Computed values

DFT-LDA run on Be3ZnSeTe3 (space group No. 6), +2% biaxial strain in the (100) plane finished: calculated minimum direct energy gap = 1.421 eV